Computed values

Ca2Sc2Sb2O in I4/mmm was studied in r2SCAN meta-GGA, where its magnetic moment per atom equals 0.00 Bohr magnetons per atom.

Within r²SCAN+rVV10, Cl$_{8}$LiPu$_{2}$ in C2/m, no. 12 is found to have a magnetic moment per atom of 0.82 Bohr magnetons per atom.

Within r2SCAN meta-GGA, F$_{7}$Fr$_{2}$Tc in C2/c, no. 15 is found to have a magnetic moment per atom of 0.00 Bohr magnetons per atom.

Within r²SCAN+U, O$_{40}$Sb$_{9}$V$_{11}$ in P$\bar{1}$, no. 2 is found to have a magnetic moment per atom of 0.00 Bohr magnetons per atom.

Within r²SCAN+rVV10, IrN$_{2}$SnSr$_{5}$ in P4/mmm, no. 123 is found to have a magnetic moment per atom of 0.00 Bohr magnetons per atom.

AgO$_{4}$Te in P2$_{1}$/c, no. 14 was studied in r2SCAN meta-GGA, where its magnetic moment per atom equals 0.00 Bohr magnetons per atom.

Co$_{3}$Li$_{4}$Ni$_{5}$O$_{16}$ in Cm, no. 8 was studied in r²SCAN+U, where its magnetic moment per atom equals 0.04 Bohr magnetons per atom.

Ni$_{2}$RhS$_{4}$ in P$\bar{1}$, no. 2 was studied in r2SCAN meta-GGA, where its magnetic moment per atom equals 0.00 Bohr magnetons per atom.

Mg$_{3}$Mn$_{4}$O$_{7}$ in Immm, no. 71 was studied in r²SCAN+U, where its magnetic moment per atom equals 0.00 Bohr magnetons per atom.

alpha-As$_{3}$V$_{5}$ was studied in r2SCAN meta-GGA, where its magnetic moment per atom equals 0.00 Bohr magnetons per atom.

Within r2SCAN meta-GGA, Mg$_{4}$MnN$_{8}$Ta$_{3}$ in R$\bar{3}$m, no. 166 is found to have a magnetic moment per atom of 0.28 Bohr magnetons per atom.

Na2MgNiF6 in P21/c was studied in r²SCAN+U, where its magnetic moment per atom equals 0.00 Bohr magnetons per atom.